crystal	space group	case	functional	remark	result
monoclinic Nb1 O8 Sc2 Ta1	P2	under uniaxial strain of -2.4% in the [100] direction	DFT-PBEsol	-	cell parameter a 4.692 Å; b 5.740 Å; length of lattice vector c 5.132 Å; mass density 5.909 g/cm3; mean nearest-neighbor separation 1.946 Å; shortest Ta–neighbor distance in the first coordination shell 1.898 Å
trigonal As2 Ga2 In1 Sb1	P3m1	-	DFT-PBEsol	doubtful	N(E) within ~0.2 eV of EF 0.026 states/eV per atom